First-principles data

Within TASK, an O dangling bond (backed by three Hf) near the interface of amorphous HfO2 on monolayer WS2 (d_int = 1.9 Å (in a-HfO2, from interface #1)) (remark: one site in one model; shallow levels aren't counted) is found to have a stable charge across the gap of monolayer WS2 of -1 e.